Calculated properties

With HSE06-D3(BJ)//r²SCAN+rVV10, we obtain for the etch step (*O)SiF3 + H2O(g) → *OH + SiF3(OH)(g) (H2O breaking the last Si-O back bond; once the site has reacted with 2 HF) on SiO2 (amorphous, free surface OH: 1.4 nm⁻²) (at the silicon atom originally bound to fluorine at 1.56, 1.57 and 1.58 Å and to oxygen at 1.59 Å, with the 1.59 Å bond being cleaved, 1.45 nm² slab model) (remark: not checked against measurements; one patch of a glass that a learned potential made; one site of one small amorphous model; the surface is metastable, as it has a lower form) an adsorption energy of the pre-reaction complex (negative if exothermic) of -0.54 eV, a reaction energy from separated reactants to separated products of 0.45 eV, a reaction energy from separated reactants to adsorbed products of -0.36 eV and a desorption energy of the gas-phase product of 0.82 eV. Calculations on the etch step (*Si)(*SiH)2SiH + NF2(g) → (*Si)(*SiH)2Si• + NHF2(g) (NF2• taking H) on (110)-oriented silicon in which every top surface atom carries one H atom (in-plane cell area of 1.25 nm²) with HSE06-D3(BJ)//r²SCAN+rVV10 with a CCSD(T) cluster correction (remark: not checked against measurements) yield an adsorption energy of the pre-reaction complex (negative if exothermic) of -0.10 eV, a reaction energy from separated reactants to separated products of 0.12 eV, a reaction energy from separated reactants to adsorbed products of -0.05 eV and a desorption energy of the gas-phase product of 0.17 eV.